Computed values

## vertical CdI₂/HfNBr heterostructure of monolayers
r2SCAN+rVV10 with HSE06 band edges results
remark: this method failed a lab check: barrier for holes
valence band offset E_v(HfNBr) − E_v(CdI₂): -0.341 eV

## MoSSe on MoTe2
r2SCAN+rVV10 with HSE06 band edges results
remark: this method failed a lab check: barrier for holes
valence band offset E_v(MoTe₂) − E_v(MoSSe): 0.506 eV

## vertical GaTe/ZrNI heterostructure of monolayers
r2SCAN+rVV10 with HSE06 band edges results
remark: this method failed a lab check: barrier for holes
valence band offset E_v(ZrNI) − E_v(GaTe): 0.211 eV

## WSTe on phosphorene
r2SCAN+rVV10 with HSE06 band edges results
remark: this method failed a lab check: barrier for holes
valence band offset E_v(phosphorene) − E_v(WSTe): -0.689 eV

## vertical WTeSe/HfSe₂ heterostructure of monolayers
r2SCAN+rVV10 with HSE06 band edges results
remark: this method failed a lab check: barrier for holes
valence band offset E_v(HfSe₂) − E_v(WTeSe): -0.453 eV

## vertical Bi₂Te₃/PbI₂ heterostructure of monolayers
r2SCAN+rVV10 with HSE06 band edges results
remark: this method failed a lab check: barrier for holes
valence band offset E_v(PbI₂) − E_v(Bi₂Te₃): -1.19 eV

## vertical ZrS₂/MoSeTe heterostructure of monolayers
r2SCAN+rVV10 with HSE06 band edges results
remark: unreliable, as it has next to no gap; this method failed a lab check: barrier for holes
valence band offset E_v(MoSeTe) − E_v(ZrS₂): 1.61 eV

## vertical ZrNCl/GeI₂ heterostructure of monolayers
r2SCAN+rVV10 with HSE06 band edges results
remark: this method failed a lab check: barrier for holes
valence band offset E_v(GeI₂) − E_v(ZrNCl): 1.17 eV